Q: What does r2SCAN give for Si substituting for Ti at the Σ5 (210)[001] symmetric tilt grain boundary in rock-salt TiN (substituting on the most open Ti site, one solute atom per 0.80 nm²) (remark: not checked against measurements)?
A: The segregation energy from a substitutional site in bulk TiN (negative if bound) is -0.32 eV.